Simulation summary

Calculations on Rh4 S3 Sc4 Te1 in P-43m with hybrid DFT (HSE06) (remark: doubtful: it includes the strain energy of another functional's geometry) yield a ΔE$_{mix}$ vs. F-43m ScRhTe and F-43m ScRhS of 40.74 meV per atom.